* Au16Al7Ge (No. 65), middle pair: LDA (remark: doubtful: it includes the strain energy of another functional's geometry) pair interaction energy E_int (negative values indicate attraction) 0.011 eV
* TiPt6Ga (No. 123), neutral missing platinum atom (next to 8 Pt and 4 Ti), 32-atom cell, from the pure elements: GGA-PBEsol (remark: doubtful) formation energy 2.07 eV
* HfNiZn11 (No. 2), neutral missing zinc atom (next to 2 Ni and 8 Zn), 26-atom cell, from the pure elements: HSE (remark: doubtful: it includes the strain energy of another functional's geometry) formation energy 0.96 eV
* Ti2TaMoAl8 (No. 25), mercury-on-aluminum substitution (site 3 of 8), 1 in 16: r²SCAN (remark: doubtful: it includes the strain energy of another functional's geometry) substitution energy 1.53 eV
* Mg2V3O8 (No. 12): HSE total magnetic moment per atom 0.08 μB per atom
* BaTiS4 (C2/c), (001) surface, 5.6 Å film: r²SCAN VBM depth below vacuum 5.38 eV
* MoIr2Al8 (No. 71), neutral interstitial oxygen atom, 44-atom cell: mTASK density of states within about 0.4 eV of the Fermi energy 0.196 states/eV per atom
* TiVSn2S8 (No. 12), neutral interstitial vanadium, 24-atom cell: r²SCAN largest host-atom relaxation distance 0.178 Å
* Sc8Sn3GeSe4 (No. 166): PET-OMAD-S (machine-learned potential) single-crystal elastic constant C44 66.53 GPa, largest normal-mode wavenumber at the simulation cell's Brillouin-zone center 271.5 1/cm, ΔE_mix vs. R-3m Sc2GeSe and R-3m Sc2SnSe 23.52 meV per atom, Poisson's ratio νH in the Hill approximation 0.310, polycrystalline longitudinal elastic wave velocity vl 4.626 km s⁻¹, polycrystalline shear wave velocity 2.425 km s⁻¹
* Ti2GeO6 (No. 136), (001)-oriented surface, 8.8 Å film: LDA+U computed energy gap 1.66 eV
* MgIn2Ga9 (No. 123), neutral indium-on-gallium antisite (site 1 of 4), 24-atom cell: GGA-PBEsol average outward displacement of the defect's nearest neighbors 0.050 Å, largest host-atom relaxation distance 0.134 Å
* Y7CoI12 (No. 148), neutral missing iodine atom (site 1 of 2), 40-atom cell: r2SCANh (remark: doubtful) computed widest band gap in the vicinity of the Fermi level 0.659 eV, computed energy separation between the highest filled and lowest empty states 0.659 eV
* BaCaZn2Ge2 (No. 164), (11-20)-oriented surface, 8.7 Å film: GGA-PBEsol specific surface energy 0.84 J m⁻²
* Ni2V2O7 (No. 15): GGA-PBEsol (remark: not the ground state) K0 98 GPa
* Au2SnBi (No. 59), (100)-oriented surface, 8.8 Å film: BLYP E_vac − EF 4.03 eV
* Ru2CoNi2Al5 (P4mm): GGA-PBEsol V/N 12.3 Å³ per atom